monoclinic hafnium(IV) oxide, W-La pair (W_Hf–La_Hf), in its lowest form at each charge | HSE (remark: not checked against measurements) | shift of the defect formation energy on -1.5% hydrostatic volume change, q = +1, Fermi level pinned at the valence band maximum 153 meV | shift of the defect formation energy on +1.5% hydrostatic volume change, q = +1, Fermi level pinned at the valence band maximum -203 meV | change in defect formation energy at -2% biaxial strain in the (001) plane for charge state +1, with the Fermi level at the VBM 124 meV | change in defect formation energy at +2% biaxial strain in the (001) plane for charge state +1, with the Fermi level at the VBM -335 meV | formation energy change ΔE_form at the VBM for defect charge +1 (uniaxial stress ∥ [100], -1% strain) 25 meV | formation energy change ΔE_form at the VBM for defect charge +1 (uniaxial stress ∥ [100], +1% strain) -38 meV
cubic BAs in F-43m, Ni on B's site, in its lowest form at each charge | HSE (remark: not checked against measurements) | shift of the defect formation energy on -1.5% hydrostatic volume change, q = -2, Fermi level pinned at the valence band maximum 148 meV | shift of the defect formation energy on +1.5% hydrostatic volume change, q = -2, Fermi level pinned at the valence band maximum -146 meV | change in defect formation energy at -1% strain under uniaxial stress along [110] for charge state -2, most favorable orientation, Fermi level at the VBM -96 meV | change in defect formation energy at +1% strain under uniaxial stress along [110] for charge state -2, most favorable orientation, Fermi level at the VBM -192 meV